First-principles data

According to PBE+D3, hexagonal Cs₂S (P6₃/mmc) has a VRH shear modulus G of 8.57 GPa, a Hill-averaged Young's modulus of 22.02 GPa, a second-order elastic constant C11 of 33.23 GPa, a second-order elastic constant C12 of 22.01 GPa and a second-order elastic constant C13 of 7.50 GPa.
At the DFT (PBE) level, hexagonal Hf₂S (P6₃/mmc) (+0.75% biaxial strain parallel to (112̄0)) shows a strain component in the direction normal to (112̄0) of -0.622 %.
According to DFT-LDA, rock salt NiO (-0.75% biaxial strain parallel to (001)) (remark: not the ground state) has a magnetization M of 0.00 Bohr magnetons per atom.
At the DFT (PBEsol) level, AlBNAs (Pmm2) (at 8 GPa) shows a volume of 11.5 Å³/atom.
At the rSCAN level, cubic Rb₂BiNbO₆ (Fm3̄m) shows a formation enthalpy of -1.92 eV/atom.
According to DFT (PBEsol), 4H-Ag (P63/mmc) (+1.2% biaxial strain in the (0001) plane) has a strain component in the direction normal to (0001) of -1.000 %.
At the DFT (PBEsol) level, trigonal Cs₂NaI₃ (P3̄m1) shows a formation enthalpy of -1.58 eV/atom.
At the r2SCAN meta-GGA level, a two-dimensional (2D) nanosheet of SrHfTe₆ (biaxial in-plane strain ε = +4%) (remark: doubtful) shows a WF of 5.49 eV.
At the PBE+D3(BJ) level, monoclinic Ga₃AlP₃As (Cm) shows an electron effective mass m* of 0.12 m₀.
At the DFT (PBE) level, monoclinic Si₅GeN₈ (Pm) (+1.5% biaxial strain parallel to (001)) shows a volume of 11.2 Å³/atom.
At the DFT (PBEsol) level, orthorhombic CoFe (Cmmm) shows a formation enthalpy of 0.00 eV/atom.
At the PBE+D3(BJ) level, trigonal CdHgSTe (P3m1) (+0.5% [0001] uniaxial strain) shows a volume of 30.1 Å³/atom.
According to DFT (PBEsol), NaMgNdHg (F-43m) (remark: not the ground state) has a K0 of 31 GPa.
At the DFT (PBEsol) level, monoclinic Co₆PdNi (Pm) (-4.5% biaxial strain parallel to (001)) shows a unit cell dimension a of 4.138 Å, a cell parameter along the b axis of 2.388 Å, a lattice parameter c of 8.447 Å, a ρ of 10.46 g/cc, an average distance from each atom to its closest neighbor of 2.378 Å and a shortest center-to-vertex distance in the Co coordination polyhedron of 2.367 Å.
At the PET-OMAD-S (machine-learned potential) level, Ga3As2Sb (P3m1) shows a volume of 24.6 Å³/atom.
At the DFT (PBEsol) level, orthorhombic TiGeO₄ (Cmmm) (constrained to the SnGeO₄ lattice) shows a K0 of 158 GPa.